[r²SCAN] Cl2CsKO8 [#166], (0001) facet: γ_surf = 0.2 J m-2
[r2SCAN+rVV10] magnesium mercury telluride (MgHg2Te3) [#9], S_{i} center: single-atom sulfur binding energy in the host = -0.45 eV, partial atomic volume of a single added S atom = 14.7 Å³, difference in total cell magnetic moment (with minus without one interstitial S atom) = 0.00 μB
[r²SCAN] Ba12O5Si3 [#230], (1 0 0) facet (remark: on the first side of (100), nearest to Ba): r2SCAN activation energy for dissociation of adsorbed H2 = 0.04 eV, ETS for H2 dissociation in r2SCAN = -0.14 eV
[r²SCAN] Ba3PtZn2 intermetallic [#62]: G-modulus = 8 GPa, Young's modulus (Y) = 22 GPa
[r²SCAN] chalcopyrite magnesium silicon phosphide: formation enthalpy = -0.5 eV per atom
[PBEsol] Ir3Si [I4/mcm]: compression modulus = 329 GPa
[r2SCAN, quasi-harmonic to first order] vanadium boride (V3B2) [#127]: αV/3 at 300 K (r2SCAN) = 5.3 ppm/K, r2SCAN average linear TEC in the range 300–1000 K = 6.8 ppm/K, r2SCAN-calculated mean Grüneisen constant at 300 K = 1.37, αV BT (300 K, r²SCAN) = 4.20 MPa/K
[r2SCAN+rVV10] Au3N20O56Sb [#2], (0 1 -1) facet (remark: may be polar): γ_surf = 0.4 J m-2
[r²SCAN] calcium silicide (Ca5Si3) [#140], (0 0 1) facet: γ_surf = 0.9 J m-2
[r²SCAN] Pr12Ni6Ga intermetallic [#204]: ρ_calc = 6.88 g cm⁻³, signed distance to the hull of all other phases (positive above) = 1 meV/atom, DOS at EF = 0.84 per eV per atom
[r²SCAN] FeNi4Zn3 intermetallic [#123]: V/N = 12 A^3/atom
[HSE06] barium cadmium sulfide (Ba2CdS3) [#62]: calculated direct gap Eg^dir = 3.16 eV, calculated SOC-corrected band gap = 3.14 eV
[HSE06] chalcopyrite GaAlAs2 [I-42d]: calculated direct gap Eg^dir = 2.08 eV, calculated SOC-corrected band gap = 1.97 eV
[r2SCAN+rVV10] CaZn2Te3 [Cc]: ρ_calc = 4.72 g cm⁻³, signed distance to the hull of all other phases (positive above) = 165 meV/atom, E_coh per atom = 3.02 eV per atom
[r²SCAN] barium copper sulfide (BaCu4S4) [#87], (1 0 0) facet: γ_surf = 0.5 J m-2
[r²SCAN] RuCu2Zn5 intermetallic [#139], (1 1 4) facet: γ_surf = 1.3 J m-2
[GW (G0W0 from r2SCAN)] beta-bismuth(III) oxide, start: r²SCAN: calculated energy band gap = 3.2 eV; vs expt.: band gap = 2.58 eV (β, indirect)
[r2SCAN+rVV10] magnesium mercury sulfide (Mg4HgS5) [#82]: ρ_calc = 3.31 g cm⁻³, signed distance to the hull of all other phases (positive above) = 55 meV/atom, E_coh per atom = 3.68 eV per atom
[r2SCAN+rVV10] strontium aluminum fluoride (Sr5Al2F16) [#68]: calculated energy band gap = 7.8 eV
[r²SCAN] Lu3HfN4 [Cmmm]: ρ_calc = 12.41 g cm⁻³, signed distance to the hull of all other phases (positive above) = 0 meV/atom, E_coh per atom = 6.88 eV per atom, DOS at EF = 0.13 per eV per atom
[r²SCAN] lanthanum germanide (La5Ge6) [#65], dilute solid solution of gallium: solution energy of Ga = -0.80 eV, solution energy of Ga referenced to its chemical potential at saturation = -0.10 eV, ΔV per Ga atom = -0.6 Å³, heat of solution at saturation minus that from the element = 0.69 eV
[r²SCAN] Sc6TcBi2 intermetallic [#189]: ρ_calc = 6.21 g cm⁻³, signed distance to the hull of all other phases (positive above) = -46 meV/atom, E_coh per atom = 4.44 eV per atom, DOS at EF = 0.47 per eV per atom
[HSE06] CaMnSi2O6 [C2/c]: magnetic moment per atom = 0.0 μB per atom
[r²SCAN] Y3Ni3Si [Cmcm]: ρ_calc = 6.04 g cm⁻³, signed distance to the hull of all other phases (positive above) = 7 meV/atom, E_coh per atom = 4.98 eV per atom, DOS at EF = 0.52 per eV per atom